Computed values

Task: estimate the r2SCAN ΔSCF on r2SCAN+rVV10 geometries result for a surface Co atom (bonded to 9 Co, and to O of the adsorbate; 0.1 Å above the adsorbate-free surface's top heavy atom; one of 3 alike) beside reacted N2O (split into N2 (on Co) and O (on Co)) on pristine Co(0001) (at a coverage of 1.19/nm²) (remark: its calibration, in a metal, may not carry over; other products may be lower; about the mean of a spin-split line).
Answer: core-level Co 2p3/2 binding energy (from the Fermi level, calibrated to one measured line) 778.45 eV

Q: What does PBEsol ΔSCF on r2SCAN+rVV10 geometries give for a surface Co atom (bonded to 7 Si, and to Cl and Ti of the adsorbate; 0.4 Å below the adsorbate-free surface's top heavy atom) beside reacted TiCl4 (split into Cl3Ti (on Co and Si) and Cl (on Co and Si)) on pristine CoSi2(111) terminated by a complete Si–Co–Si triple layer (at a coverage of 0.91/nm²) (remark: its lab check passed, but had no case like this; its calibration, in a metal, may not carry over; other products may be lower)?
A: The core-level Co 2p3/2 binding energy (from the Fermi level, calibrated to one measured line) is 778.49 eV.